Computed values

1. MgO(100) (clean surface), surface Mg atom (bonded to 5 O, and to F of the adsorbate; 2.2 Å below the adsorbate-free surface's top heavy atom) beside reacted F2 (split into 2 × F (on Mg)), θ = 0.71 nm⁻²: HSE06 ΔSCF on r2SCAN+rVV10 geometries (remark: its lab check passed, but had no case like this; other products may be lower) Mg 2p3/2 binding energy shift relative to the substrate peak 0.14 eV